cesium silver telluride (CsAg$_{5}$Te$_{3}$) (P4$_{2}$/mnm), hydrogen at an interstitial site (H$_\text{i}$), under the most favorable growth conditions for the defect by r2SCAN+rVV10 with HSE06 band edges → formation energy at the VBM for charge state +1 1.22 eV, formation energy at the VBM for charge state 0 1.73 eV, formation energy at the VBM for charge state -1 2.63 eV